| formula | space group | method | result |
|---|---|---|---|
| orthorhombic BaTeS3 | Pna21, #33 | HSE06 | computed Eg (direct) 2.00 eV; computed SOC-corrected band gap 1.87 eV; computed spin-orbit-corrected direct band-gap energy 1.87 eV |
| tetragonal Ti2NiPdCu2Al2 | P-4m2, #115 | r²SCAN | Cu 3d electron count per atom (filled states) 9.7; mean energy of the filled copper 3d states measured from the Fermi level -3.57 eV; Al 3p electron count per atom (filled states) 2.8; mean energy of the filled aluminum 3p states measured from the Fermi level -3.33 eV |
| monoclinic LuRu3O9 | P21/m, #11 | r²SCAN shifted to the HSE06 gap | n (E ∥ b, λ = 589 nm) 4.14; refractive index n at 37° from [100] (λ = 589 nm) 4.14; refractive index n for 589 nm light polarised at 41° to the c axis 4.85 |
| K2(OH)Cl | P21/m | r²SCAN | enthalpy of formation -1.75 eV per atom |